Calculated properties

the gas-phase dissociative ionization e⁻ + AsO2I → AsOI + O⁺ + 2 e⁻ by ωB97M-V//ωB97X-D3(BJ) (remark: not checked against measurements) → thermodynamic threshold energy at 0 K 16.65 eV
gas-phase dissociative ionization e⁻ + MoMeF3 → MoMeF2 + F⁺ + 2 e⁻ by ωB97M-V//ωB97X-D3(BJ) (remark: not checked against measurements) → thermodynamic threshold energy at 0 K 22.49 eV
the gas-phase dissociative electron attachment e⁻ + HCS → CS + H⁻ by r2SCAN-D4//ωB97X-D3(BJ) (remark: not checked against measurements) → thermodynamic threshold energy at 0 K 1.74 eV
the gas-phase ion-pair formation e⁻ + V(OMe) → V⁺ + OCH3⁻ + e⁻ by CCSD(T)//ωB97X-D3(BJ) (remark: not checked against measurements) → thermodynamic threshold energy at 0 K 9.20 eV